Calculated properties

An N atom (in C11H24N3Zr; bonded to 2 C and Zr, and to Ga of the surface) of reacted ZrCp(NMe2)3 (turned into C11H24N3Zr (with H from the slab, on Ga and O)) on a-InGaZnO₄ with OH coverage of 6.9 nm⁻² (surface concentration Γ = 0.86 nm⁻²) was studied in r²SCAN ΔSCF on r²SCAN+rVV10 geometries (remark: not checked against measurements; one small patch, and a learned potential made the glass; the surface is metastable, as it has a lower form; other products may be lower), where its N 1s binding energy shift with respect to N bound to 2 C and one Zr in gas-phase CpZr(NMe2)3 equals 0.76 eV, its initial-state part of the N 1s shift (relative to N bonded to 2 C and Zr in gaseous ZrCp(NMe2)3) equals 1.60 eV and its final-state (screening) part of the N 1s shift (relative to N bonded to 2 C and Zr in gaseous ZrCp(NMe2)3) equals -0.84 eV.